Calculated properties

Within LDA+U, HgMg2Se5Zn2 (I-4m2, #119) is found to have a cell volume per atom of 24 Å³ per atom.

Within SevenNet-0 (machine-learned potential), Al4BP5 (R3m, #160) is found to have a cell volume per atom of 19 Å³ per atom.

L12 GeNi3 (Pm-3m, #221) was studied in hybrid DFT (HSE06), where its cell volume per atom equals 11 Å³ per atom.

Within MS2, Al4Nb2Sc (I4/mmm, #139) is found to have a cell volume per atom of 18 Å³ per atom.